First-principles data

compound	space group	case	method	remark	result
Sc3Zn4SnSi	P-6	-	DFT (LDA)	doubtful: it includes the strain energy of another functional's geometry	energy relative to the composition-weighted average of Sc$_{3}$Zn$_{4}$Si$_{2}$ and Sc$_{3}$Zn$_{4}$Sn$_{2}$ in their P$\bar{6}$2m forms 4.416 meV/atom
orthorhombic Bi$_{2}$SSe$_{2}$	Pnma	-	TASK	-	computed energy band gap 1.95 eV
orthorhombic SrSnS$_{2}$	Pmn2$_{1}$	(100) slab, film 10.4 angstroms in thickness	WC	doubtful	electron affinity χ 3.10 eV
PdNiSb	F-43m	(110) surface, 6.2 Å film	DFT (PBEsol)	-	N(E) within ~0.2 eV of E$_{F}$ 0.834 states/eV per atom
rhombohedral Mg$_{3}$Pd$_{4}$Sb	R$\bar{3}$m	neutral Mg vacancy ($\mathrm{V_{Mg}}$) (8-fold site), periodic cell with 32 atoms	DFT (PBEsol)	-	N(E) within ~0.4 eV of E$_{F}$ 0.350 states/eV per atom
rhombohedral PdNi$_{3}$	R$\bar{3}$m	(11$\bar{2}$0) slab, film 7.7 angstroms in thickness	DFT (LDA)	-	net magnetic moment μ 0.60 Bohr magnetons per atom
Ti2ZnGa	P4/mmm	neutral Ga-on-Ti antisite, 32-atom cell	DFT (r2SCAN)	-	N(E) within ~0.4 eV of E$_{F}$ 0.740 states/eV per atom
Li4CuNCl2	Immm	-	EV93	doubtful	average electron effective mass 0.47 m0
tetragonal ordered Cd$_{0.4}$Zn$_{0.6}$Se	I$\bar{4}$m2	(100) slab, film 4.1 angstroms in thickness	r2SCAN+D3(BJ)-ATM	doubtful: it includes the strain energy of another functional's geometry	surface energy γ 0.41 J/m2
cubic Ba$_{2}$TiSnO$_{6}$	Fm$\bar{3}$m	neutral Ba vacancy ($\mathrm{V_{Ba}}$), periodic cell with 30 atoms	SCAN	doubtful	total spin moment per cell 1.992 Bohr magnetons
hexagonal MnNi$_{3}$	P6$_{3}$/mmc	Mn-site Cd ($\mathrm{Cd_{Mn}}$), 1/6 substitution	DFT (PBEsol)	-	N(E) within ~0.4 eV of E$_{F}$ 1.292 states/eV per atom; spin polarization near the Fermi level 0.05 %; total spin moment per cell 24.91 Bohr magnetons; maximum local spin moment 3.137 Bohr magnetons
Na₂MnH₆	Fm3̄m	-	mTASK	doubtful	direction-averaged hole mass m$_{h}$ (harmonic mean) 1.388 m0
monoclinic KGeH$_{3}$	P2$_{1}$/m	Ge-site In ($\mathrm{In_{Ge}}$), 1/6 substitution	r2SCAN+rVV10	doubtful: it includes the strain energy of another functional's geometry	energy of substitution 1.15 eV
NdIrSi3	I4mm	-	hybrid DFT (HSE06)	-	computed energy band gap 0.00 eV
AgCu2GaTe4	Amm2	-	HISS	-	average volume per atom 27.4 Å^3/atom
Cd5ZnS2Se4	P31m	(10-10) surface, 18.9 Å film	Stillinger-Weber (force field)	-	surface energy γ 0.85 J/m2
hexagonal ZnWN$_{2}$	P6$_{3}$mc	N-site Si ($\mathrm{Si_{N}}$) (6-fold site), 6.25% Si-doped	DFT (r2SCAN)	-	unit cell dimension a 2.968 angstrom; c-axis length 11.58 angstrom; average of the 6 shortest interatomic distances from the doping site 2.333 angstrom; ΔV/V (per-atom volumes) 3.976 %
CuMoO$_{4}$-III	-	(100) slab, film 4.6 angstroms in thickness	DFT (r2SCAN)	not the ground state	net magnetic moment μ 0.17 Bohr magnetons per atom
monoclinic ordered Sn$_{0.5}$Ge$_{0.5}$Pb$_{3}$Se$_{4}$	Cm	-	r2SCAN-L	-	direction-averaged hole mass m$_{h}$ (harmonic mean) 0.535 m0
hexagonal BaIr$_{2}$Ga$_{9}$	P6/mmm	neutral Ba-on-Ir antisite defect ($\mathrm{Ba_{Ir}}$), periodic cell with 24 atoms	DFT (r2SCAN)	-	N(E) within ~0.4 eV of E$_{F}$ 0.367 states/eV per atom
tetragonal NbPd$_{14}$Al	P4/mmm	neutral Pd vacancy ($\mathrm{V_{Pd}}$) (site 2 of 5), periodic cell with 32 atoms	DFT (PBEsol)	-	N(E) within ~0.4 eV of E$_{F}$ 1.020 states/eV per atom
tetragonal MoRu$_{2}$Si	P4/mmm	-	r2SCAN+SOC	-	formation energy -0.38 eV/atom
LiLaGe2	Pnma	Si substituting for Ge (4-fold site), 1 in 16	DFT (PBEsol)	-	N(E) within ~0.4 eV of E$_{F}$ 0.291 states/eV per atom
monoclinic AuZn$_{5}$	P2$_{1}$/m	(010) slab, film 16.0 angstroms in thickness	DFT (r2SCAN)	-	surface energy γ 1.06 J/m2
KAg2PSe4	I-42m	(100) surface, 13.7 Å film	DFT (LDA)	-	IP 4.83 eV
tetragonal ScPt$_{2}$In	P4/mmm	(110) slab, film 21.9 angstroms in thickness	DFT (LDA)	-	work function φ 4.28 eV
hexagonal KSrSb	P6$_{3}$/mmc	(10$\bar{1}$0) slab, film 20.0 angstroms in thickness	hybrid DFT (HSE06)	-	work function φ 3.67 eV
monoclinic K$_{2}$PbZrSe$_{4}$	P2/m	neutral K-on-Zr antisite defect ($\mathrm{K_{Zr}}$), periodic cell with 32 atoms	hybrid DFT (HSE06)	-	computed max. energy gap near E$_{F}$ 1.733 eV; computed HOMO-LUMO gap 0.000 eV
trigonal NiCu$_{2}$	P$\bar{3}$m1	-	DFT (PBEsol)	-	average volume per atom 10.9 Å^3/atom
orthorhombic TiCo$_{5}$	Cmmm	-	PBEsol+DMFT	-	largest local d moment surviving at long times in the paramagnet 0.586 Bohr magnetons; largest instantaneous d-shell magnetic moment 1.611 Bohr magnetons; quasiparticle mass enhancement 1/Z 1.907
cubic Ir$_{6}$Al$_{2}$B	Fm$\bar{3}$m	(111) slab, film 9.1 angstroms in thickness	DFT (PBEsol)	-	N(E) within ~0.2 eV of E$_{F}$ 0.899 states/eV per atom
rhombohedral ScZrP$_{2}$	R$\bar{3}$m	neutral Sc vacancy ($\mathrm{V_{Sc}}$), periodic cell with 52 atoms	optB88-vdW	-	N(E) within ~0.4 eV of E$_{F}$ 0.334 states/eV per atom